formula	case	theory	remark	result
a-InGaZnO (In:Ga:Zn = 2:1:2)	O atom (of those within 4 Å) whose 1s level changes most at an O vacancy holding two H (charge 0)	LAK on r²SCAN geometries	such values missed their lab check; a learned potential made the glass; some sites include a lasting rearrangement of the glass	size of the quadrupole coupling C_Q of ¹⁷O (mean over 7 sites) 2.80 MHz; size of the quadrupole coupling C_Q of ¹⁷O (lowest of 7 sites) 2.14 MHz; size of the quadrupole coupling C_Q of ¹⁷O (highest of 7 sites) 3.33 MHz; scatter (1σ) of the size of the quadrupole coupling C_Q of ¹⁷O (over 7 sites) 0.42 MHz
amorphous oxide of Ga and Zn in the atomic ratio 1:1	hydroxyl's O at interstitial H (charge +1)	HSE06 on r²SCAN geometries	such values missed their lab check; a learned potential made the glass; some sites include a lasting rearrangement of the glass	size of the quadrupole coupling C_Q of ¹⁷O (mean over 32 sites) 6.02 MHz; size of the quadrupole coupling C_Q of ¹⁷O (lowest of 32 sites) 2.73 MHz; size of the quadrupole coupling C_Q of ¹⁷O (highest of 32 sites) 7.57 MHz; scatter (1σ) of the size of the quadrupole coupling C_Q of ¹⁷O (over 32 sites) 1.18 MHz; size of the quadrupole coupling C_Q of ¹⁷O (mean over the 6 sites where it's bonded to 2 Ga) 7.20 MHz; size of the quadrupole coupling C_Q of ¹⁷O (mean over the 12 sites where it's bonded to 1 Ga and 1 Zn) 6.41 MHz
a-InGaZnO (In:Ga:Zn = 10:1:1)	hydroxyl's O at interstitial H (charge +1)	DFT-r2SCAN	such values missed their lab check; a learned potential made the glass; some sites aren't minima in HSE06; some sites include a lasting rearrangement of the glass	size of the quadrupole coupling C_Q of ¹⁷O (mean over the 13 sites where it's bonded to 3 In) 5.33 MHz